Calculated properties

Cl-terminated Si0.5Ge0.5(100)-(2×1) (one Cl per dimer atom), surface Si atom (bonded to Si and 2 Ge, and to In of the adsorbate; 1.9 Å below the adsorbate-free surface's top heavy atom) beside reacted InMe3 (split into CH3ClIn (with Cl from the slab, on Si) and C2H6 (with no bond to the surface)), coverage 0.82 per nm² / r2SCAN+rVV10 (remark: one random arrangement of the alloy; other products may be lower) / d(Si–Si) 2.37 Å / length of the shortest silicon–germanium bond 2.41 Å / length of the longest silicon–germanium bond 2.46 Å / silicon–indium bond distance to the adsorbate 2.62 Å